Calculated properties

In experiments on Cu (Fm-3m), the work function is 4.7 eV (photoelectric). RPBE on rescaled PBEsol geometries predicts that a (557) slab of Cu [Fm-3m] (unreconstructed (111) vicinal) (remark: not checked against measurements) has a workfunction of 4.43 eV.
PBE0-D3(BJ)/SMD//B3LYP-D4 gives the aqueous oxidation of the Si-As bond of Si(OH)3-AsH2 (a cluster model of arsenic-doped silicon) by H2O2 (3 further explicit waters, etchant at 1 mol/L, multistep oxidation) (remark: this method missed its lab check) a Gibbs free energy barrier at 25 °C (largest rise from the reactants or any preceding minimum) of 83.0 kJ/mol and a log10 of the Eyring rate constant per bond (s⁻¹) at 25 °C and 1 M etchant of -1.7.